Calculations on orthorhombic Hf (Cmcm, orthorhombic) with r²SCAN yield a ratio of absorption cross-section to particle volume for a small sphere suspended in water at wavelengths of 400 to 700 nm of 13 μm²/μm³ and a ratio of absorption cross-section to particle volume for a small sphere suspended in water at wavelengths of 700 to 1350 nm of 4.7 μm²/μm³. With r²SCAN, we obtain for cubic ScRuPdIn (F-43m, cubic) a ratio of absorption cross-section to particle volume for a small sphere suspended in water at wavelengths of 400 to 700 nm of 15 μm²/μm³ and a ratio of absorption cross-section to particle volume for a small sphere suspended in water at wavelengths of 700 to 1350 nm of 6.0 μm²/μm³. With r²SCAN, we obtain for orthorhombic SrPt$_2$In$_5$ (Immm, orthorhombic) a ratio of absorption cross-section to particle volume for a small sphere suspended in water at wavelengths of 400 to 700 nm of 17 μm²/μm³ and a ratio of absorption cross-section to particle volume for a small sphere suspended in water at wavelengths of 700 to 1350 nm of 3.8 μm²/μm³. Calculations on monoclinic Sc$_2$Rh$_2$GaAl$_3$ (Cm, monoclinic) with r²SCAN yield a ratio of absorption cross-section to particle volume for a small sphere suspended in water at wavelengths of 400 to 700 nm of 19 μm²/μm³ and a ratio of absorption cross-section to particle volume for a small sphere suspended in water at wavelengths of 700 to 1350 nm of 5.7 μm²/μm³. With r²SCAN, we obtain for cubic Ba2YSnO6 (Fm-3m) a ratio of absorption cross-section to particle volume for a small sphere suspended in water at wavelengths of 400 to 700 nm of 0.94 μm²/μm³ and a ratio of absorption cross-section to particle volume for a small sphere suspended in water at wavelengths of 700 to 1350 nm of 4.1 μm²/μm³. Calculations on orthorhombic Zr$_4$C$_2$P (Cmcm, orthorhombic) with r²SCAN yield a ratio of absorption cross-section to particle volume for a small sphere suspended in water at wavelengths of 400 to 700 nm of 15 μm²/μm³ and a ratio of absorption cross-section to particle volume for a small sphere suspended in water at wavelengths of 700 to 1350 nm of 5.9 μm²/μm³. Calculations on tetragonal AcMgHgH (P4/nmm, tetragonal) with r²SCAN yield a ratio of absorption cross-section to particle volume for a small sphere suspended in water at wavelengths of 400 to 700 nm of 15 μm²/μm³ and a ratio of absorption cross-section to particle volume for a small sphere suspended in water at wavelengths of 700 to 1350 nm of 11 μm²/μm³. With r²SCAN, we obtain for orthorhombic ScZr$_3$Ir$_2$ (Pmc2$_1$, orthorhombic) a ratio of absorption cross-section to particle volume for a small sphere suspended in water at wavelengths of 400 to 700 nm of 12 μm²/μm³ and a ratio of absorption cross-section to particle volume for a small sphere suspended in water at wavelengths of 700 to 1350 nm of 5.5 μm²/μm³.